r2SCAN+rVV10 run on chalcopyrite-type zinc tin antimonide finished: electron mass (in the ab plane) = 0.027 m_e, electron mass (along c) = 0.029 m_e; vs observed: ZnSnSb2 (phase not stated): electron mass 0.025 m_e (300 K, same value at 77 K), electron mass 0.025 m_e (300 K)
r2SCAN+rVV10 run on triclinic C16H17NO4S2 in P-1, triclinic finished: electron mass (at 2° from a) = 0.94 m_e, electron mass (at 15° from b) = 5.1 m_e, electron mass (at 2° from the normal to the ab plane) = 38 m_e
r2SCAN+U run on triclinic NiO7P2 in P-1, triclinic finished: electron mass (at 4° from [1−1−1]) = 0.38 m_e, electron mass (at 7° from [1−11]) = 2.1 m_e, electron mass (at 20° from [110]) = 4.7 m_e
r2SCAN+U run on trigonal Cl6LiNaU in P-31c, trigonal finished: electron mass (in the ab plane) = 45 m_e
r2SCAN+U+rVV10 run on orthorhombic chromium pentafluoride in P212121, orthorhombic finished: electron mass (along b) = 32 m_e
r2SCAN+U run on orthorhombic AuCoNa2O4 in Amm2, orthorhombic finished: electron mass (along c) = 1.4 m_e, electron mass (along a) = 1.8 m_e, electron mass (along b) = 5.8 m_e
r2SCAN+U+rVV10 run on FeF4 in P21/c finished: electron mass (at 2° from c) = 2.4 m_e, electron mass (along b) = 2.8 m_e, electron mass (at 2° from the normal to the bc plane) = 13 m_e
r2SCAN+U run on monoclinic F5MoNa2 in C2/c, monoclinic finished: electron mass (along c) = 0.67 m_e, electron mass (along b) = 15 m_e, electron mass (normal to the bc plane) = 31 m_e
r2SCAN+rVV10 run on triclinic C15H9BrClN2O3Re in P-1, triclinic finished: electron mass (at 17° from [10−1]) = 4.1 m_e, electron mass (at 10° from [101]) = 11 m_e, electron mass (at 8° from the normal to the ac plane) = 26 m_e
r2SCAN+rVV10 run on triclinic Cl8HgReTl2 in P-1, triclinic finished: electron mass (at 19° from [01−1]) = 9.1 m_e, electron mass (at 26° from [10−1]) = 16 m_e
r2SCAN+U run on orthorhombic chromium(II) oxide in Cccm, orthorhombic finished: electron mass (along b) = 0.51 m_e, electron mass (along a) = 2.9 m_e, electron mass (along c) = 5.0 m_e
r2SCAN+U run on La2CuCoO6 in P21/c finished: electron mass (along b) = 1.2 m_e, electron mass (at 13° from the normal to the bc plane) = 1.5 m_e, electron mass (at 13° from c) = 1.7 m_e
r2SCAN+rVV10 run on monoclinic S8Sn2Zr3 in C2/m, monoclinic finished: electron mass (at 9° from a) = 0.34 m_e, electron mass (along b) = 0.42 m_e, electron mass (at 9° from the normal to the ab plane) = 3.3 m_e
r2SCAN+rVV10 run on triclinic Cl4CuPd in P-1, triclinic finished: electron mass (at 13° from [111]) = 1.6 m_e, electron mass (at 9° from [11−1]) = 9.9 m_e, electron mass (at 28° from the normal to the bc plane) = 49 m_e
r2SCAN+rVV10 run on tetragonal As2Au4KRb in I-4, tetragonal finished: electron mass (in the ab plane) = 0.73 m_e, electron mass (along c) = 0.14 m_e
r2SCAN+rVV10 run on orthorhombic silicon monoselenide in Cmc21, orthorhombic finished: electron mass (along c) = 0.20 m_e, electron mass (along a) = 0.59 m_e, electron mass (along b) = 2.0 m_e